Calculated properties

compound, space group, system, method, remark, result
Ca4N2HCl, R-3m, -, DFT-r2SCAN, -, E_f -1.39 eV atom⁻¹
SnCu2Cl6, R3, -, PET-OMAD-S+D3(BJ) (machine-learned potential), -, E_f -0.79 eV atom⁻¹
La2OSeF2, R-3m, -, r2SCAN+rVV10, -, E_f -3.80 eV atom⁻¹
BaIn2, Imma, -0.75% biaxial strain in the (001) plane, DFT-PBEsol, -, atomic volume 30.9 Å3/atom
CuKCs4O2Se, P4/mmm, -, DFT-r2SCAN, -, electron band mass 0.52 m_e
Bi2Sn2Te2S3, Cm, -, AM05, doubtful: the gap is so narrow that the bands may be inverted, electron band mass 0.27 m_e
W2Ru6Al3Ga, I4mm, -, DFT-PBEsol, -, incompressibility 247 GPa
NbAl2LiO6, R3, -, DFT-PBEsol, -, minimum optical phonon frequency ω_min at the Γ point (imaginary modes negative) 223.7 cm-1; average high-frequency dielectric constant 4.208; mean long-wavelength refractive index 2.051; optical birefringence (extraordinary minus ordinary) -0.100
SrRh2SiAs, I4mm, -, DFT-PBEsol, -, basal-plane resistivity scaling figure of merit (ρ_0λ) 17.40 10⁻¹⁶ Ω m²; product of resistivity and electron mean free path along the c direction 16.40 10⁻¹⁶ Ω m²; Voigt-Reuss-Hill Poisson ratio ν_VRH 0.236; polycrystalline longitudinal elastic wave velocity v_l 4.933 km/s; polycrystalline shear wave velocity 2.901 km/s; Debye temperature derived from elastic moduli 366.2 K
cristobalite-type AlPO4, I-4, +2.25% [100] uniaxial strain, GLLB-SC, -, calculated E_g (direct) 10.32 eV
KLi2SbS4, I-42m, +4.5% shear strain between [110] and [001], DFT-PBEsol, -, minimum optical phonon frequency ω_min at the Γ point (imaginary modes negative) 81.89 cm-1; average high-frequency dielectric constant 4.731; mean long-wavelength refractive index 2.175
IrCu, Pm-3m, -, MACE-MPA-0 (machine-learned potential), -, atomic volume 13.1 Å3/atom
La2Mg2Sb2N, I4/mmm, -, DFT-PBEsol, -, incompressibility 66 GPa
NbTiSrBaO6, F-43m, -, PBEsol+DMFT, -, calculated bandgap energy 0.00 eV
AlInSi2, P4/mmm, -, rev-vdW-DF2, -, atomic volume 19.2 Å3/atom
ScY2N3, Immm, -, PBE0+SOC, -, atomic volume 13.5 Å3/atom